{"compound": "Pr4Si3S12", "space_group": "R3c", "method": "DFT-r2SCAN", "maximum longitudinal piezoelectric stress coefficient [C m⁻²]": 1.52, "absolute value of the hydrostatic piezoelectric charge coefficient [pC/N]": 0.3, "maximum longitudinal piezoelectric voltage coefficient g33* [mV m/N]": 161}
{"compound": "half-Heusler BiLaPd", "method": "r2SCAN+rVV10 and r2SCAN", "maximum longitudinal piezoelectric stress coefficient [C m⁻²]": 0.21, "max. longitudinal piezo coefficient d [pC/N]": 3.4, "max. shear d coefficient [pC/N]": 5.9, "absolute value of the hydrostatic piezoelectric charge coefficient [pC/N]": 0.0, "maximum longitudinal piezoelectric voltage coefficient g33* [mV m/N]": 18.0, "maximum piezoelectric coupling k² for the thickness mode [%]": 0.2}
{"compound": "tetragonal GaGeMoO6", "space_group": "P4_2nm, tetragonal", "method": "r2SCAN+U and HSE06", "maximum longitudinal piezoelectric stress coefficient [C m⁻²]": 0.41, "max. longitudinal piezo coefficient d [pC/N]": 1.2, "max. shear d coefficient [pC/N]": 1.6, "absolute value of the hydrostatic piezoelectric charge coefficient [pC/N]": 0.1, "maximum longitudinal piezoelectric voltage coefficient g33* [mV m/N]": 7.5, "maximum piezoelectric coupling k² for the thickness mode [%]": 0.2}
{"compound": "orthorhombic Ge2O7S", "space_group": "Pmn2_1, orthorhombic", "method": "r2SCAN+rVV10 and r2SCAN", "maximum longitudinal piezoelectric stress coefficient [C m⁻²]": 0.40, "max. longitudinal piezo coefficient d [pC/N]": 10.5, "max. shear d coefficient [pC/N]": 16.5, "maximum longitudinal piezoelectric voltage coefficient g33* [mV m/N]": 183, "maximum piezoelectric coupling k² for the thickness mode [%]": 4.4, "maximum TSM electromechanical coupling k² [%]": 4.9}
{"compound": "hexagonal Ag2Al2Bi2Cl8S3", "space_group": "P-62c, hexagonal", "method": "r2SCAN+rVV10 and r2SCAN", "maximum longitudinal piezoelectric stress coefficient [C m⁻²]": 0.08, "max. longitudinal piezo coefficient d [pC/N]": 5.7, "absolute value of the hydrostatic piezoelectric charge coefficient [pC/N]": 0.0, "maximum longitudinal piezoelectric voltage coefficient g33* [mV m/N]": 64.0, "maximum piezoelectric coupling k² for the thickness mode [%]": 0.2, "maximum e31,f [C m⁻²]": 0.14}
{"compound": "cubic ClNaO3", "method": "DFT-r2SCAN", "maximum longitudinal piezoelectric stress coefficient [C m⁻²]": 0.01, "max. longitudinal piezo coefficient d [pC/N]": 0.2, "max. shear d coefficient [pC/N]": 0.4, "absolute value of the hydrostatic piezoelectric charge coefficient [pC/N]": 0.0, "maximum longitudinal piezoelectric voltage coefficient g33* [mV m/N]": 5.0, "maximum piezoelectric coupling k² for the thickness mode [%]": 0.0}
{"compound": "monoclinic Ag2BaS2Se2Si", "space_group": "C2, monoclinic", "method": "r2SCAN+rVV10 and r2SCAN", "maximum longitudinal piezoelectric stress coefficient [C m⁻²]": 0.11, "max. longitudinal piezo coefficient d [pC/N]": 3.0, "max. shear d coefficient [pC/N]": 10.5, "absolute value of the hydrostatic piezoelectric charge coefficient [pC/N]": 1.8, "maximum longitudinal piezoelectric voltage coefficient g33* [mV m/N]": 30.4, "maximum piezoelectric coupling k² for the thickness mode [%]": 0.2}
{"compound": "ferroelectric LiNbO3", "space_group": "R3c", "method": "DFT-r2SCAN", "maximum longitudinal piezoelectric stress coefficient [C m⁻²]": 4.77, "max. longitudinal piezo coefficient d [pC/N]": 42.6, "max. shear d coefficient [pC/N]": 85.0, "absolute value of the hydrostatic piezoelectric charge coefficient [pC/N]": 6.7, "maximum longitudinal piezoelectric voltage coefficient g33* [mV m/N]": 75.3, "maximum piezoelectric coupling k² for the thickness mode [%]": 28.5}
{"compound": "orthorhombic LaO12Y7", "space_group": "I2_12_12_1, orthorhombic", "method": "DFT-r2SCAN", "maximum longitudinal piezoelectric stress coefficient [C m⁻²]": 0.07, "max. longitudinal piezo coefficient d [pC/N]": 0.5, "max. shear d coefficient [pC/N]": 1.0, "absolute value of the hydrostatic piezoelectric charge coefficient [pC/N]": 0.0, "maximum longitudinal piezoelectric voltage coefficient g33* [mV m/N]": 4.2, "maximum piezoelectric coupling k² for the thickness mode [%]": 0.0}
{"compound": "hexagonal SZn", "space_group": "P6_3mc, hexagonal", "method": "DFT-r2SCAN", "maximum longitudinal piezoelectric stress coefficient [C m⁻²]": 0.16, "max. longitudinal piezo coefficient d [pC/N]": 1.6, "max. shear d coefficient [pC/N]": 2.6, "absolute value of the hydrostatic piezoelectric charge coefficient [pC/N]": 0.1, "maximum longitudinal piezoelectric voltage coefficient g33* [mV m/N]": 20.7, "maximum piezoelectric coupling k² for the thickness mode [%]": 0.2}
{"compound": "Hf2Pd2GaBi", "space_group": "I-42d", "method": "DFT-r2SCAN", "maximum longitudinal piezoelectric stress coefficient [C m⁻²]": 0.24, "max. longitudinal piezo coefficient d [pC/N]": 1.8, "max. shear d coefficient [pC/N]": 3.7, "absolute value of the hydrostatic piezoelectric charge coefficient [pC/N]": 0.0, "maximum longitudinal piezoelectric voltage coefficient g33* [mV m/N]": 8.6, "maximum piezoelectric coupling k² for the thickness mode [%]": 0.1}
{"compound": "orthorhombic MgO6W2", "space_group": "Pmn2_1, orthorhombic", "method": "r2SCAN+U and HSE06", "maximum longitudinal piezoelectric stress coefficient [C m⁻²]": 2.77, "max. longitudinal piezo coefficient d [pC/N]": 12.6, "max. shear d coefficient [pC/N]": 28.8, "absolute value of the hydrostatic piezoelectric charge coefficient [pC/N]": 8.6, "maximum longitudinal piezoelectric voltage coefficient g33* [mV m/N]": 39.6, "maximum piezoelectric coupling k² for the thickness mode [%]": 8.6}
{"compound": "orthorhombic GaO", "space_group": "Imm2, orthorhombic", "method": "DFT-r2SCAN", "maximum longitudinal piezoelectric stress coefficient [C m⁻²]": 0.94, "max. longitudinal piezo coefficient d [pC/N]": 7.4, "max. shear d coefficient [pC/N]": 6.8, "absolute value of the hydrostatic piezoelectric charge coefficient [pC/N]": 9.5, "maximum longitudinal piezoelectric voltage coefficient g33* [mV m/N]": 101, "maximum piezoelectric coupling k² for the thickness mode [%]": 10.4}
{"compound": "tetragonal CrInMgO4", "space_group": "P4_122, tetragonal", "method": "r2SCAN+U and HSE06", "maximum longitudinal piezoelectric stress coefficient [C m⁻²]": 0.00, "max. longitudinal piezo coefficient d [pC/N]": 0.0, "max. shear d coefficient [pC/N]": 0.3, "absolute value of the hydrostatic piezoelectric charge coefficient [pC/N]": 0.0, "maximum longitudinal piezoelectric voltage coefficient g33* [mV m/N]": 0.0, "maximum piezoelectric coupling k² for the thickness mode [%]": 0.0}
{"compound": "tetragonal Al2MgTe4", "space_group": "I-4, tetragonal", "method": "r2SCAN+rVV10 and r2SCAN", "maximum longitudinal piezoelectric stress coefficient [C m⁻²]": 0.13, "max. longitudinal piezo coefficient d [pC/N]": 2.8, "max. shear d coefficient [pC/N]": 6.5, "absolute value of the hydrostatic piezoelectric charge coefficient [pC/N]": 0.0, "maximum longitudinal piezoelectric voltage coefficient g33* [mV m/N]": 36.9, "maximum piezoelectric coupling k² for the thickness mode [%]": 0.4}
{"compound": "orthorhombic ordered Ba0.5Sr1.5Ge", "space_group": "Pmc2_1, orthorhombic", "method": "DFT-r2SCAN", "maximum longitudinal piezoelectric stress coefficient [C m⁻²]": 0.32, "max. longitudinal piezo coefficient d [pC/N]": 8.5, "max. shear d coefficient [pC/N]": 13.2, "absolute value of the hydrostatic piezoelectric charge coefficient [pC/N]": 2.3, "maximum longitudinal piezoelectric voltage coefficient g33* [mV m/N]": 31.2, "maximum piezoelectric coupling k² for the thickness mode [%]": 0.6}
{"compound": "rhombohedral BeS2Zn", "space_group": "R3m, rhombohedral", "method": "DFT-r2SCAN", "maximum longitudinal piezoelectric stress coefficient [C m⁻²]": 0.11, "max. longitudinal piezo coefficient d [pC/N]": 1.0, "max. shear d coefficient [pC/N]": 2.0, "absolute value of the hydrostatic piezoelectric charge coefficient [pC/N]": 0.1, "maximum longitudinal piezoelectric voltage coefficient g33* [mV m/N]": 14.0, "maximum piezoelectric coupling k² for the thickness mode [%]": 0.1}
{"compound": "Sr2ZnSbAs", "space_group": "Cmc21", "method": "r2SCAN+rVV10 and r2SCAN", "maximum longitudinal piezoelectric stress coefficient [C m⁻²]": 0.55, "max. longitudinal piezo coefficient d [pC/N]": 13.9, "max. shear d coefficient [pC/N]": 27.7, "absolute value of the hydrostatic piezoelectric charge coefficient [pC/N]": 0.6, "maximum longitudinal piezoelectric voltage coefficient g33* [mV m/N]": 83.8, "maximum piezoelectric coupling k² for the thickness mode [%]": 2.8}
{"compound": "trigonal ordered W0.25Mo0.75Se0.5S1.5", "space_group": "P3m1, trigonal", "method": "r2SCAN+rVV10 and r2SCAN", "maximum longitudinal piezoelectric stress coefficient [C m⁻²]": 0.05, "max. longitudinal piezo coefficient d [pC/N]": 0.3, "max. shear d coefficient [pC/N]": 0.5, "absolute value of the hydrostatic piezoelectric charge coefficient [pC/N]": 0.1, "maximum longitudinal piezoelectric voltage coefficient g33* [mV m/N]": 2.1, "maximum piezoelectric coupling k² for the thickness mode [%]": 0.0}
{"compound": "orthorhombic Gd3O7Os", "space_group": "Amm2, orthorhombic", "method": "r2SCAN and HSE06", "maximum longitudinal piezoelectric stress coefficient [C m⁻²]": 4.69, "max. longitudinal piezo coefficient d [pC/N]": 60.1, "max. shear d coefficient [pC/N]": 58.3, "absolute value of the hydrostatic piezoelectric charge coefficient [pC/N]": 36.9, "maximum longitudinal piezoelectric voltage coefficient g33* [mV m/N]": 88.5, "maximum piezoelectric coupling k² for the thickness mode [%]": 34.2}
{"compound": "monoclinic Eu2GeS4", "space_group": "P2_1, monoclinic", "method": "r2SCAN and HSE06", "maximum longitudinal piezoelectric stress coefficient [C m⁻²]": 0.69, "max. longitudinal piezo coefficient d [pC/N]": 13.9, "max. shear d coefficient [pC/N]": 13.1, "absolute value of the hydrostatic piezoelectric charge coefficient [pC/N]": 8.1, "maximum longitudinal piezoelectric voltage coefficient g33* [mV m/N]": 118, "maximum piezoelectric coupling k² for the thickness mode [%]": 7.1}
{"compound": "tetragonal S5SnSr4", "space_group": "I4, tetragonal", "method": "r2SCAN+rVV10 and r2SCAN", "maximum longitudinal piezoelectric stress coefficient [C m⁻²]": 0.18, "max. longitudinal piezo coefficient d [pC/N]": 2.3, "max. shear d coefficient [pC/N]": 5.9, "absolute value of the hydrostatic piezoelectric charge coefficient [pC/N]": 1.8, "maximum longitudinal piezoelectric voltage coefficient g33* [mV m/N]": 14.7, "maximum piezoelectric coupling k² for the thickness mode [%]": 0.2}
{"compound": "monoclinic ordered Cd0.5Zn0.5Te", "space_group": "Cm, monoclinic", "method": "r2SCAN+rVV10 and r2SCAN", "maximum longitudinal piezoelectric stress coefficient [C m⁻²]": 0.06, "max. longitudinal piezo coefficient d [pC/N]": 1.5, "max. shear d coefficient [pC/N]": 3.3, "absolute value of the hydrostatic piezoelectric charge coefficient [pC/N]": 0.8, "maximum longitudinal piezoelectric voltage coefficient g33* [mV m/N]": 17.1, "maximum piezoelectric coupling k² for the thickness mode [%]": 0.1}
{"compound": "rhombohedral FeO6SbZn2", "space_group": "R3, rhombohedral", "method": "r2SCAN+U and HSE06", "maximum longitudinal piezoelectric stress coefficient [C m⁻²]": 0.63, "max. longitudinal piezo coefficient d [pC/N]": 3.9, "max. shear d coefficient [pC/N]": 5.3, "absolute value of the hydrostatic piezoelectric charge coefficient [pC/N]": 0.3, "maximum longitudinal piezoelectric voltage coefficient g33* [mV m/N]": 16.9, "maximum piezoelectric coupling k² for the thickness mode [%]": 0.6}